Computed values

crystal	case	method	remark	log10(s$_{r}$) at 300 °C, with s$_{r}$ the reactive sticking coefficient without blocking by the layer
O-O bond scission in adsorbed O$_{2}$ to give 2 O* on Ru(0001) precovered by 5.9 O nm⁻²	1.02 nm² of surface per periodic cell	harmonic transition-state theory on rev-vdW-DF2	this method missed its lab check on clean surfaces' barriers; any barrier to entering the layer is left out; no saddle, as the path falls straight to the products	0.0
the reaction MoCp(CO)2(NO)* → Mo(cyclo[CCHCHCHCH])(CO)2(NO)* + H* on Mo(110) precovered with 1.7 (Cp) per nm²	1.75 nm² cell	harmonic transition-state theory on RPBE//rev-vdW-DF2	the barrier may be too high, as the path starts above the reactants' lowest state; may be too fast, as any rise to the separated fragments isn't counted	-1.6